formula & system & functional & remark & quadrupole coupling C_Q of ⁷¹Ga [MHz] & field-gradient asymmetry η \\
\hline
InGaZnO4 (amorphous) & Ga atom (bonded to 4 O; 2.51 Å from the defect) at interstitial H (charge -1; as a hydroxyl; nearest metals Zn at 2.4 Å, Zn at 2.5 Å, Ga at 2.5 Å, Ga at 2.5 Å and In at 2.8 Å) & r²SCAN & such values missed their lab check; a learned potential made the glass; metals trap two of the electrons, and in HSE06 such forms are almost never as stable as charge +1 & 12.1 & 0.44 \\